Task: estimate the r²SCAN-D4//ωB97X-D3(BJ) result for gaseous InBr3(C2H4) (name: tribromo(ethylene)indium) (remark: not checked against measurements).
Answer: vertical ionization energy 9.64 eV, adiabatic ionization energy 9.37 eV, vertical electron affinity 0.77 eV, adiabatic electron affinity 2.21 eV and anion vertical detachment energy 3.28 eV

Q: What does r²SCAN-D4//ωB97X-D3(BJ) give for gaseous Ni(CO)2(py) (name: dicarbonyl(pyridine)nickel) (remark: not checked against measurements; the double hybrid and the other functionals disagree)?
A: The vertical ionization energy is 7.36 eV and the adiabatic ionization energy is 6.97 eV.

Task: estimate the B2GP-PLYP-D3(BJ)//ωB97X-D3(BJ) result for gaseous [CuH]2 (name: copper monohydride dimer) (remark: not checked against measurements; the double hybrid and the other functionals disagree).
Answer: vertical ionization energy 9.23 eV

Task: estimate the r²SCAN-D4//ωB97X-D3(BJ) result for gaseous ZrCl(NH2)3 (name: triamidochlorozirconium) (remark: not checked against measurements).
Answer: vertical ionization energy 8.85 eV and adiabatic ionization energy 8.35 eV

Task: estimate the CCSD(T)//ωB97X-D3(BJ) result for gaseous AlMe2(OH2) (name: aquadimethylaluminium) (remark: not checked against measurements).
Answer: vertical ionization energy 6.09 eV, adiabatic ionization energy 4.97 eV, adiabatic electron affinity (the anion is in loosely held pieces) 0.86 eV and anion vertical detachment energy (the anion is in loosely held pieces) 1.62 eV

Task: estimate the r²SCAN-D4//ωB97X-D3(BJ) result for gaseous NiI(NH2) (name: amidoiodonickel) (remark: not checked against measurements; an electronic state is unsure).
Answer: vertical ionization energy 8.72 eV

Q: What does B2GP-PLYP-D3(BJ)//ωB97X-D3(BJ) give for gaseous B(NHMe)3 (name: tris(methylamino)borane)?
A: The vertical ionization energy is 8.16 eV.

Task: estimate the PBE0-D3(BJ)//ωB97X-D3(BJ) result for gaseous Al(iBu) (name: isobutylaluminium).
Answer: vertical ionization energy 7.20 eV and adiabatic ionization energy 7.02 eV

Q: What does B2GP-PLYP-D3(BJ)//ωB97X-D3(BJ) give for gaseous SiMe2(NC4H8) (name: dimethyl(pyrrolidino)silicon) (remark: not checked against measurements)?
A: The vertical ionization energy is 6.30 eV, the adiabatic ionization energy is 5.23 eV, the vertical electron affinity is 0.20 eV, the adiabatic electron affinity is 0.76 eV and the anion vertical detachment energy is 1.53 eV.

Q: What does ωB97M-V//ωB97X-D3(BJ) give for gaseous iPrOH (name: isopropanol)?
A: The vertical ionization energy is 10.37 eV and the adiabatic ionization energy is 9.84 eV.

Q: What does r²SCAN-D4//ωB97X-D3(BJ) give for gaseous Ru(EtCp)(CO)2 (name: dicarbonyl(ethylcyclopentadienyl)ruthenium) (remark: not checked against measurements)?
A: The vertical ionization energy is 7.03 eV, the adiabatic ionization energy (the cation is rearranged) is 6.78 eV, the vertical electron affinity is 1.28 eV, the adiabatic electron affinity is 1.81 eV and the anion vertical detachment energy is 2.29 eV.

Q: What does ωB97M-V//ωB97X-D3(BJ) give for gaseous Al(SiH3)2 (name: bis(silyl)aluminium) (remark: not checked against measurements)?
A: The vertical ionization energy is 7.07 eV, the adiabatic ionization energy is 6.23 eV, the vertical electron affinity is 1.30 eV, the adiabatic electron affinity is 1.92 eV and the anion vertical detachment energy is 2.39 eV.